We ran r²SCAN on OsBeGe in I4mm, No. 107 and found that its net magnetic moment μ is 0.00 μ_B/atom.

When ZnThWO6 in Cm is calculated with r²SCAN, the volume per atom is 13.7 A^3/atom.

We ran r2SCAN+U on RbMnAlF6 in Imma, No. 74 and found that its ΔEf is -3.44 eV/atom.

We ran r²SCAN on Be5AlC3 in R-3m, No. 166 and found that its mass density is 2.56 g/cm3 and its E_coh per atom is 5.29 eV/atom.

We ran r²SCAN on Ta4Re3Si in I4/mcm, No. 140 and found that its mass density is 16.88 g/cm3, its energy above the lowest-energy combination of other phases is 256 meV per atom, its E_coh per atom is 7.68 eV/atom and its total density of states (TDOS) at EF is 0.58 per eV per atom.

We ran r²SCAN on TlCr4VS8 in C2/m, No. 12 and found that its calculated Eg is 0.36 eV.

We ran r²SCAN on Cu2B2S3 in C2/m, No. 12 and found that its ΔEf is -0.33 eV/atom.

We ran HSE06 on Ag2HgO2 in I41/a, No. 88 and found that its calculated minimum direct energy gap is 1.67 eV.

When SbAs3Se6 in Cm, No. 8 is calculated with r2SCAN+rVV10, the calculated minimum direct energy gap is 0.52 eV.

When cubic SrTiO3 in Pm-3m, No. 221 is calculated with r²SCAN, the net magnetic moment μ is 0.00 μ_B/atom.

When LiMnF4 in P42/mmc, No. 131 is calculated with r2SCAN+U, the mass density is 1.57 g/cm3 and the energy above the lowest-energy combination of other phases is 192 meV per atom.

We ran r²SCAN on Lu3Zn11 in Immm, No. 71 and found that its elastic shear modulus is 40.2 GPa and its tensile modulus is 105 GPa.

When LiHfPdTl in F-43m, No. 216 is calculated with r2SCAN+rVV10, the volume per atom is 17.0 A^3/atom.

When Sr2CoRuO6 in I4/m, No. 87 (element: Co) is calculated with PBEsol+U+V (U and V by linear response), the highest PBEsol+U+V on-site magnetic moment is 2.90 Bohr magnetons.

We ran HSEsol on BaMg2P2 in I4/mmm, No. 139 and found that its net magnetic moment μ is 0.00 μ_B/atom.

We ran r²SCAN on delta-Ni2Al3 in P-3m1, No. 164 and found that its volume per atom is 13.5 A^3/atom.

When NaRe2O6 in P4/mmm, No. 123 is calculated with PBEsol, the volume per atom is 12.1 A^3/atom.

When elpasolite Cs2NaBiF6 in Fm-3m, No. 225 (gap: HSE06) is calculated with the Bethe-Salpeter equation (on r2SCAN's bands, from HSE06's gap), the energy of the lowest optically active exciton (with Eg from HSE06) is 4.60 eV.

When Sr2RhNbO6 in P21/c, No. 14 is calculated with HSE06, the calculated minimum direct energy gap is 2.86 eV.

We ran r²SCAN on CaCo2Ni3 in P6/mmm, No. 191 and found that its ΔEf is 0.04 eV/atom.

When ReTcCoP in I-4, No. 82 is calculated with r²SCAN, the elastic shear modulus is 94 GPa and the tensile modulus is 251 GPa.

When HgCd3Se2I4 in Pm, No. 6 is calculated with HSE06, the ΔEf is -0.62 eV/atom.

We ran r2SCAN+U on Cs3Co2O5 in Pm, No. 6 (remark: the magnetic order is undecided) and found that its net magnetic moment μ is 0.10 μ_B/atom.

We ran r²SCAN on GdRuPO in P4/nmm, No. 129 and found that its elastic shear modulus is 54 GPa and its tensile modulus is 140 GPa.